When an O atom (bonded to 3 In and 1 Ga; 3.02 Å from the defect) at an O vacancy (charge +2; the missing O was bonded to 1 In, 1 Ga and 1 Zn; nearest metals Zn at 2.0 Å, In at 2.3 Å, Ga at 2.5 Å, Zn at 3.1 Å and In at 3.3 Å) in amorphous InGaZnO4 (cooled at 270 K/ps) is calculated with HSE06 on r²SCAN geometries (remark: such values missed their lab check; a learned potential made the glass), the oxygen-17 quadrupolar coupling C_Q is 2.58 MHz.